single interstitial Sn atom in a-SiOCN:H with 11% H, charge state q = 0, arithmetic mean over cells
functional: r²SCAN
remark: not checked against measurements; the glass is a bond-switching model; a lower path may be missing
barrier to diffuse 10 Å from its lowest-energy site: 2.88 eV

La interstitial in hydrogenated amorphous silicon carbonitride (a-SiCN:H, 21 at.% H), charge state q = +1, arithmetic mean over cells
functional: r²SCAN+rVV10 on r²SCAN geometries
remark: not checked against measurements; the glass is a bond-switching model; the guest binds to a flaw of the glass in some cells; a lower path may be missing; the glass settles at the lowest site, which raises the barrier
barrier to diffuse 10 Å from its lowest-energy site: 4.21 eV

nickel interstitial in amorphous Nb₂O₅, charge state q = +2, arithmetic mean over cells
functional: r²SCAN+rVV10 on r²SCAN geometries
remark: not checked against measurements; a learned potential made the glass
barrier to diffuse 10 Å from its lowest-energy site: 1.24 eV

single Ag impurity atom in amorphous BN with sp² bonding, charge state q = +1, arithmetic mean over cells
functional: DD-PBE0 on r²SCAN geometries
remark: not checked against measurements; the glass is a bond-switching model
barrier to diffuse 10 Å from its lowest-energy site: 1.59 eV